Computed values

the gas-phase dissociation SbMe2(OiPr) → SbMe(OiPr) + CH3 was studied in B2GP-PLYP-D3(BJ)//ωB97X-D3(BJ) (remark: not checked against measurements), where its 0 K bond dissociation energy equals 2.44 eV.